DFT results

HISS predicts that the (100) facet of AuV5 (Cmmm) (8.7 Å slab) (remark: doubtful: it includes the strain energy of another functional's geometry) has a surface energy of 2.6 J/m2.
optB88-vdW predicts that the (100) facet of IrZrBa (P4/nmm) (14.0 Å slab) (remark: doubtful: it includes the strain energy of another functional's geometry) has a surface energy of 1.1 J/m2.
r2SCAN meta-GGA predicts that AuCu2Mg4Ge (C2/m) has a mean distance from Cu to its 8 nearest neighbours of 2.777 Å.
r2SCAN meta-GGA predicts that ZnPtHf (P21/m) has a calculated band gap of 0.0 eV.